Calculations on antifluorite Be$_2$C with PET-MAD-S 1.6 (machine-learned potential) yield an enthalpy of formation of -0.32 eV per atom. Measurements on Be2C (Fm-3m) find a formation enthalpy of -117.2 kJ/mol (298 K).

With HSE12s, we obtain for Ni5CuIn9 (P31m) a cell volume per atom of 17.8 Å³/atom.

With PET-MAD-S 1.6 (machine-learned potential), we obtain for PbGe2SSe2 (P3m1) an arithmetic mean of the Voigt and Reuss shear moduli of 21.25 GPa, an E$_{Hill}$ of 53.18 GPa, an elastic stiffness coefficient c$_{11}$ of 81.34 GPa, an elastic stiffness coefficient c$_{12}$ of 23.21 GPa, an elastic stiffness coefficient c$_{13}$ of 25.97 GPa and an elastic stiffness coefficient c$_{33}$ of 34.85 GPa.

Calculations on AlGaS$_2$Se (Cmc2$_1$) (+1.6% biaxial strain in the (010) plane, other dimensions held) with rev-vdW-DF2 yield an electron band mass of 0.43 m_0.